Calculated properties

gas-phase DEA reaction Si(GeH3)F3 + e⁻ → Si(GeH3)F2 + F⁻
functional: CCSD(T)//ωB97X-D3(BJ)
remark: not checked against measurements
thermochemical threshold energy at 0 K: 3.54 eV

gas-phase dissociative ionization e⁻ + AlBr3(OMe2) → AlBr3⁺ + Me2O + 2 e⁻
functional: B2GP-PLYP-D3(BJ)//ωB97X-D3(BJ)
remark: not checked against measurements
thermochemical threshold energy at 0 K: 11.78 eV

SiCl⁻ + I dissociation channel of electron attachment to an isolated SiClI molecule
functional: CCSD(T)//ωB97X-D3(BJ)
remark: not checked against measurements
thermochemical threshold energy at 0 K: 1.64 eV

the gas-phase dissociative electron attachment e⁻ + CF3Br → CF2Br⁻ + F
functional: PBE0-D3(BJ)//ωB97X-D3(BJ)
remark: not checked against measurements
thermochemical threshold energy at 0 K: 3.00 eV

the gas-phase dissociative ionization e⁻ + 1,3-C4F6 → CF2CFCCF2 + F⁺ + 2 e⁻, parent molecule: hexafluoro-1,3-butadiene
functional: B2GP-PLYP-D3(BJ)//ωB97X-D3(BJ)
remark: this method's mean absolute error is over its lab check's limit
thermochemical threshold energy at 0 K: 21.95 eV

gas-phase dissociative ionization e⁻ + SnMeBr → SnMe⁺ + Br + 2 e⁻
functional: CCSD(T)//ωB97X-D3(BJ)
remark: not checked against measurements
thermochemical threshold energy at 0 K: 10.19 eV

Ta(NH2)⁺ + Cl + 2e⁻ channel in electron ionization of gaseous TaCl(NH2)
functional: CCSD(T)//ωB97X-D3(BJ)
remark: not checked against measurements; a ground state's spin is unsure
thermochemical threshold energy at 0 K: 11.95 eV

dissociation of gas-phase CH2FCHF2 on electron capture into neutral F and a loose fragment complex of overall formula CHF2CH2⁻, parent molecule: 1,1,2-trifluoroethane
functional: B2GP-PLYP-D3(BJ)//ωB97X-D3(BJ)
remark: not checked against measurements
thermochemical threshold energy at 0 K: 2.74 eV

the gas-phase dissociative electron attachment e⁻ + Hacnac → acnac⁻ + H, parent molecule: 4-methylamino-3-penten-2-one, acnac: the neutral radical of the 4-methylamino-3-penten-2-onato ligand
functional: PBE0-D3(BJ)//ωB97X-D3(BJ)
remark: not checked against measurements
thermochemical threshold energy at 0 K: 1.79 eV

gas-phase dissociative ionization e⁻ + TiCl2(NEtMe) → TiCl(NEtMe) + Cl⁺ + 2 e⁻
functional: ωB97M-V//ωB97X-D3(BJ)
remark: not checked against measurements
thermochemical threshold energy at 0 K: 17.79 eV

gas-phase electron-impact dissociative ionization TaH2F3 + e⁻ → H⁺ + TaHF3 + 2e⁻
functional: PBE0-D3(BJ)//ωB97X-D3(BJ)
remark: not checked against measurements
thermochemical threshold energy at 0 K: 16.36 eV

gas-phase dissociative ionization e⁻ + Ta(vinyl)Cl4 → TaCl4 + C2H3⁺ + 2 e⁻
functional: ωB97M-V//ωB97X-D3(BJ)
remark: not checked against measurements
thermochemical threshold energy at 0 K: 11.10 eV

electron-induced dipolar dissociation of gaseous MoCl2(NH2) into Cl⁻ and MoCl(NH2)⁺
functional: CCSD(T)//ωB97X-D3(BJ)
remark: not checked against measurements
thermochemical threshold energy at 0 K: 8.34 eV

the gas-phase dissociative ionization e⁻ + NBr2 → NBr + Br⁺ + 2 e⁻
functional: CCSD(T)//ωB97X-D3(BJ)
remark: not checked against measurements
thermochemical threshold energy at 0 K: 13.20 eV

gas-phase ion-pair formation e⁻ + GeMe3Cl → GeMe3⁺ + Cl⁻ + e⁻
functional: r2SCAN-D4//ωB97X-D3(BJ)
remark: not checked against measurements
thermochemical threshold energy at 0 K: 7.23 eV

gas-phase electron-impact dissociative ionization OsOF3 + e⁻ → F⁺ + OsOF2 + 2e⁻
functional: r2SCAN-D4//ωB97X-D3(BJ)
remark: not checked against measurements
thermochemical threshold energy at 0 K: 21.56 eV

MoF4⁻ + H dissociation channel of electron attachment to an isolated MoHF4 molecule
functional: B2GP-PLYP-D3(BJ)//ωB97X-D3(BJ)
remark: not checked against measurements
thermochemical threshold energy at 0 K: -0.70 eV

the gas-phase dissociative electron attachment e⁻ + CrCl4 → CrCl3⁻ + Cl
functional: B2GP-PLYP-D3(BJ)//ωB97X-D3(BJ)
remark: not checked against measurements
thermochemical threshold energy at 0 K: -0.95 eV

the gas-phase dissociative electron attachment e⁻ + MeSH → CH3⁻ + SH, parent molecule: methanethiol
functional: r2SCAN-D4//ωB97X-D3(BJ)
remark: not checked against measurements
thermochemical threshold energy at 0 K: 3.05 eV

gas-phase dissociative ionization e⁻ + Mo(vinyl)F5 → Mo(vinyl)F4⁺ + F + 2 e⁻
functional: r2SCAN-D4//ωB97X-D3(BJ)
remark: not checked against measurements
thermochemical threshold energy at 0 K: 12.31 eV

the gas-phase dissociative electron attachment e⁻ + MgCl(NMe2) → Mg(NMe2)⁻ + Cl
functional: PBE0-D3(BJ)//ωB97X-D3(BJ)
remark: not checked against measurements
thermochemical threshold energy at 0 K: 3.54 eV

the gas-phase dissociative ionization e⁻ + SnMe(OMe) → Sn(OMe)⁺ + CH3 + 2 e⁻
functional: ωB97M-V//ωB97X-D3(BJ)
remark: not checked against measurements
thermochemical threshold energy at 0 K: 8.90 eV

gas-phase ion-pair formation e⁻ + SiCl2(NHtBu) → SiCl(NHtBu)⁺ + Cl⁻ + e⁻
functional: ωB97M-V//ωB97X-D3(BJ)
remark: not checked against measurements
thermochemical threshold energy at 0 K: 7.50 eV

gas-phase DEA reaction SbF5 + e⁻ → SbF4 + F⁻
functional: PBE0-D3(BJ)//ωB97X-D3(BJ)
remark: not checked against measurements
thermochemical threshold energy at 0 K: 0.78 eV

electron-impact cracking of Zr(NH2)4 gas to Zr(NH2)3⁺ + NH2 + 2e⁻
functional: r2SCAN-D4//ωB97X-D3(BJ)
remark: not checked against measurements
thermochemical threshold energy at 0 K: 9.76 eV

the gas-phase dissociative electron attachment e⁻ + SiHFI → SiHF + I⁻
functional: ωB97M-V//ωB97X-D3(BJ)
remark: not checked against measurements
thermochemical threshold energy at 0 K: -1.23 eV

capture of a free electron by vapor-phase TaO(NH2)3 with dissociation to TaO(NH2)2⁻ + NH2
functional: ωB97M-V//ωB97X-D3(BJ)
remark: not checked against measurements
thermochemical threshold energy at 0 K: 3.70 eV

gas-phase DEA reaction TaCl3I + e⁻ → TaCl2I + Cl⁻
functional: CCSD(T)//ωB97X-D3(BJ)
remark: not checked against measurements; a ground state's spin is unsure
thermochemical threshold energy at 0 K: 0.86 eV

gas-phase electron-impact dissociative ionization FSO3H + e⁻ → F⁺ + SO2(OH) + 2e⁻, parent molecule: fluorosulfonic acid
functional: ωB97M-V//ωB97X-D3(BJ)
remark: not checked against measurements
thermochemical threshold energy at 0 K: 22.00 eV

gas-phase dissociative ionization e⁻ + TaCpCl4 → TaCl4⁺ + Cp + 2 e⁻
functional: B2GP-PLYP-D3(BJ)//ωB97X-D3(BJ)
remark: not checked against measurements
thermochemical threshold energy at 0 K: 10.23 eV

electron-impact cracking of SnF2(OH) gas to SnF2⁺ + OH + 2e⁻
functional: PBE0-D3(BJ)//ωB97X-D3(BJ)
remark: not checked against measurements
thermochemical threshold energy at 0 K: 12.54 eV

gas-phase dissociative ionization e⁻ + SnH3(SMe) → SnH3⁺ + SMe + 2 e⁻
functional: ωB97M-V//ωB97X-D3(BJ)
remark: not checked against measurements
thermochemical threshold energy at 0 K: 10.45 eV